[r2SCAN+D3(BJ)-ATM] CdK2O4Ti (space group I-4), [001]–[110] shear strain: +2.25% (remark: doubtful): reciprocal of the direction-averaged inverse hole effective mass = 5.290 m₀
[GGA-PBEsol] MgHgS2 (space group Cm): reciprocal of the direction-averaged inverse hole effective mass = 0.390 m₀
[GGA-PBEsol] Ca3Ni2O6 (space group R-3c) (remark: doubtful): reciprocal of the direction-averaged inverse hole effective mass = 3.831 m₀
[GGA-PBEsol] BaTiS4 (space group C2/c) (remark: doubtful): reciprocal of the direction-averaged inverse hole effective mass = 1.048 m₀
[r²SCAN] Al2In2N7Sc3 (space group R3m): reciprocal of the direction-averaged inverse hole effective mass = 0.641 m₀
[GGA-PBEsol] ordered Sc0.5Ga0.5N (space group P-3m1): reciprocal of the direction-averaged inverse hole effective mass = 0.545 m₀, median energy of optical transitions = 5.081 eV
[TASK] AlAuSe4Sn (space group I-4): reciprocal of the direction-averaged inverse hole effective mass = 0.400 m₀
[HSE] ordered Mg0.5Zn0.5Te0.25S0.75 (space group Cm) (remark: doubtful): reciprocal of the direction-averaged inverse hole effective mass = 0.447 m₀
[rVV10] B2Ge2H12N2 (space group P21/c) (remark: doubtful): reciprocal of the direction-averaged inverse hole effective mass = 1.571 m₀
[HSE12] BaPb3O4 (space group Cmmm) (remark: doubtful): reciprocal of the direction-averaged inverse hole effective mass = 0.193 m₀
[GGA-PBEsol] Ba2O6PbTi (space group Fm-3m), biaxially strained by +3% in the (001) plane, cell otherwise fixed (remark: doubtful): reciprocal of the direction-averaged inverse hole effective mass = 1.239 m₀
[GAM] C22H24S2 (space group P-1), at 1 GPa (remark: doubtful): reciprocal of the direction-averaged inverse hole effective mass = 3.266 m₀
[GGA-PBEsol] sinoite (disilicon dinitride oxide), [100]–[010] shear strain: +1.2%: reciprocal of the direction-averaged inverse hole effective mass = 2.327 m₀, E_strain = 0.392 meV/atom, tangential stress = 0.873 GPa
[WC] Br14C20N4 (space group P-1), at a pressure of 3 GPa (remark: doubtful): reciprocal of the direction-averaged inverse hole effective mass = 2.031 m₀
[r²SCAN] ordered Ga0.4Al0.6As0.2Sb0.8 (space group Cm), -2% axial strain in the [010] direction: reciprocal of the direction-averaged inverse hole effective mass = 0.155 m₀, E_strain = 3.297 meV/atom, uniaxial stress (tension positive) = -1.883 GPa
[optB86b-vdW] CoInMgZr (space group F-43m), lattice parameters set to MgZrIrIn values: reciprocal of the direction-averaged inverse hole effective mass = 1.122 m₀, G_VRH = 35.15 GPa, Hill Young's modulus EH = 92.70 GPa, C44 = 49.78 GPa, Poisson's ratio from the Hill-averaged bulk and shear moduli = 0.319